Calculated properties

52.2°-misoriented bicrystal of CsCl-type RuAl with Ru replaced by Al at the asymmetric Σ75 (3 -4 0)/(2 -11 10) interface, lowest-energy configuration found, 3.0 antisites/nm²
functional: LAK + Landauer transport
remark: the same calculation in r2SCAN missed its lab check on pure metals' clean boundaries
resistance-area product: 2.18 fΩ m²
mean reflection coefficient for electrons arriving from the (3 -4 0) grain: 74.7 %
mean reflection coefficient for electrons arriving from the (2 -11 10) grain: 74.8 %
conductance per area from the Landauer formula: 0.3427 ×10¹⁵ S/m²

asymmetric 46.4° grain boundary (12 -11 5)/(16 -3 -5) (Σ29) in fcc Ir
functional: LAK + Landauer transport
remark: the same calculation in r2SCAN missed its lab check
resistance-area product: 0.629 fΩ m²
mean reflection coefficient for electrons arriving from the (12 -11 5) grain: 54.6 %
mean reflection coefficient for electrons arriving from the (16 -3 -5) grain: 56.2 %
conductance per area from the Landauer formula: 0.8809 ×10¹⁵ S/m²